DFT results

| compound | case | functional | result |
|---|---|---|---|
| gaseous AgI⁺ | doublet, cation of: silver monoiodide | ωB97X-D3(BJ) | d(Ag–I) 2.653 angstrom |
| gaseous AgI | - | PBE0-D3(BJ) | Ag-I bond distance, center to ligand 2.561 angstrom; q_IAO of the central Ag 0.50 e; central-atom Ag charge from Bader charge analysis 0.39 e |